Computed values

When Zr3Fe in P4/mmm, no. 123 is calculated with PBEsol, the length of lattice vector a is 3.188 Å, the unit cell dimension c is 7.336 Å, the volumetric mass density is 7.337 g/cm³, the average distance from each atom to its closest neighbor is 2.821 Å and the smallest interatomic separation is 2.726 Å.
When CaYPt2(110) surface in Fm-3m, no. 225 (9.7 Å thick film) is calculated with PET-OMAD-S (machine-learned potential), the surface energy γ is 0.9 J/m^2.
We ran EAM (force field) on Ti2PdNi2(100) surface in P4/mbm, no. 127 (6.7 Å thick film) and found that its surface energy γ is 1.5 J/m^2.
When BaHBrCl in Pm, no. 6 is calculated with evGW@r²SCAN, the calculated bandgap energy is 8.3 eV.